Simulation summary

a SnS(100)/MgO(100) junction was studied in r²SCAN+rVV10, where its work of separation equals 0.44 J/m², its shortest distance across equals 3.05 Å and its interface dipole equals 0.25 eV.